| Crystal | Space group | Method | Result | measured |
|---|---|---|---|---|
| orthorhombic Fr2ThF6 | Immm, orthorhombic | r2SCAN shifted to the HSE06 gap | refractive index at 589 nm (along a) 1.54; refractive index at 589 nm (along b) 1.54; refractive index at 589 nm (along c) 1.55 | - |
| MnPd$_{2}$Au | P4/mmm | r2SCAN meta-GGA | bulk modulus 157 GPa | - |
| SrNi$_{4}$Sb$_{2}$ | R$\bar{3}$m | r2SCAN meta-GGA | states at the Fermi level per eV per atom of its element (Sr 4d) 0.18; states at the Fermi level per eV per atom of its element (Ni 3d) 0.66; states at the Fermi level per eV per atom of its element (Sb 5s) 0.019; states at the Fermi level per eV per atom of its element (Sb 5p) 0.26 | - |
| LaNi$_{8}$P$_{5}$ | Pmmn | r2SCAN meta-GGA | nearest neighbours (Ni–P) 2.15 Å; nearest neighbours (La–P) 3.07 Å | - |
| C8H16CuF6N4O4V | P2/c | r2SCAN+rVV10 | mean spins with what they induce (Cu) 1 μB; mean spins with what they induce (V) 1 μB | - |
| Sr$_{2}$GaSnSe$_{5}$ | Cmc2$_{1}$ | r2SCAN+rVV10 | electrons per atom (filled shells, Se 4p) 4.8; band centre from the Fermi level (filled shells, Se 4p) -2.74 eV | - |
| KSm(SO4)2·H2O | P21/c | r2SCAN shifted to the HSE06 gap | refractive index at 589 nm (along b) 1.59; refractive index at 589 nm (at 53° from c) 1.61; refractive index at 589 nm (at 24° from a) 1.63 | refractive index 1.556 (single crystal, at 488 nm, least principal value, 298 K) |
| Eu$_{3}$Pd$_{4}$P$_{4}$ | Pmmm | r2SCAN meta-GGA | mean Bader basin volume (Eu) 18.4 Å³; mean Bader basin volume (Pd) 19.2 Å³; mean Bader basin volume (P) 19.2 Å³ | - |